First-principles data

Crystal; Symmetry; System; Functional; Remark; Result
Zr2Ni3CuGa2; P3m1; -; r²SCAN+rVV10; -; DOS within ~0.2 eV of EF 0.422 states/eV per atom
NbWMo₂; P4/mmm, no. 123; neutral molybdenum-on-niobium antisite (MoNb), 32-atom cell; HSE06; -; DOS within ~0.4 eV of EF 0.388 states/eV per atom
Tl₂ZnF₄(001) surface; I4/mmm, no. 139; 6.9 Å film; LDA; -; theoretical E_gap 3.82 eV
Y₃PtIn₅(101̄0) surface; P6̄2m, no. 189; 12.8 Å film; GGA-PBEsol; -; surface formation energy 1.11 J/m2
ScTiPd3Au4; Cm; -; mBEEF; -; DOS within ~0.4 eV of EF 0.472 states/eV per atom
In₅PAs₄(100) surface; I4/mmm, no. 139; 7.9 Å film; MS0; -; electron work function 4.80 eV
V2Ir9Cu; P4/mmm; neutral V-on-Cu antisite, 48-atom cell; GGA-PBEsol; -; DOS within ~0.4 eV of EF 0.758 states/eV per atom
Hg₂ZnTe₃(112̄0) surface; P3m1, no. 156; 6.7 Å film; r²SCAN+D3(BJ)-ATM; -; theoretical smallest valence-to-conduction band gap at the same k-point 1.323 eV
zirconium molybdate (ZrMo₂O₈); P3̄m1, no. 164; -; DD-RSH-CAM; -; "theoretical largest spacing between adjacent energy levels near the Fermi level 6.206 eV; theoretical E_LUMO − E_HOMO 6.206 eV"
BaSrPtZn; R3m; Ca substituting for Sr, 1 in 7; GGA-PBEsol; -; DOS within ~0.4 eV of EF 0.723 states/eV per atom
NiSnSb; R-3m; -; HSE06; -; DOS within ~0.4 eV of EF 0.392 states/eV per atom
CsKAcBiTe₄; P2/m, no. 10; -; BEEF-vdW; -; atomic volume 43.9 A^3/atom
ScBi₂SbTe₆; Pm, no. 6; ultrathin sheet, 1 layer; r²SCAN+D3(BJ); -; theoretical smallest valence-to-conduction band gap at the same k-point 1.407 eV
Cr3Fe3GeAs2; P31m; Au substituting for Fe, 1 in 9; r²SCAN; doubtful: it includes the strain energy of another functional's geometry; substitution energy E_sub -0.30 eV
V4InC2Sb; P-6m2; Ta substituting for V (site 2 of 2), 1 in 16; GGA-PBEsol; -; DOS within ~0.4 eV of EF 0.763 states/eV per atom
InGaAl2S6; R3; -; r²SCAN; -; "cell length a 6.202 Å; length of lattice vector c 16.74 Å"
Pt₃Cu₂Al₁₀; I4/mmm, no. 139; zinc incorporated on the copper sublattice (ZnCu), 1 in 4; r²SCAN+rVV10; -; substitution energy E_sub 0.48 eV
Pt₄Ag₅; I4/mmm, no. 139; -; EAM (force field); -; bulk modulus B0 152 GPa
LaRuIrP₂; P4/nmm, no. 129; -; PET-OMAD-S (machine-learned potential); -; bulk modulus B0 155 GPa
scandium oxychloride (ScOCl); Pmmn, no. 59; ultrathin sheet, 2 layers; HISS; doubtful; CBM effective mass 1.15 m_0
U₂SbN₂(100) surface; I4/mmm, no. 139; 5.7 Å film; r²SCAN; doubtful: it includes the strain energy of another functional's geometry; surface formation energy 1.49 J/m2
Au₂InSn₃; P6̄m2, no. 187; antimony incorporated on the tin sublattice (SbSn) (site 4 of 4), 1 in 18; GGA-PBEsol; -; DOS within ~0.4 eV of EF 0.438 states/eV per atom
CoCu; P4/nmm, no. 129; -; MEAM (force field); -; "elastic modulus C44 71.62 GPa; Poisson's ratio (Hill) 0.325; polycrystalline longitudinal elastic wave velocity vl 5.145 km/s; transverse wave speed cT in a polycrystalline solid 2.619 km/s; Debye temperature from elastic constants 386.2 K"
BaGa₂Ge₂; I4/mmm, no. 139; -; r²SCAN+D3(BJ)-ATM; -; atomic volume 23.2 A^3/atom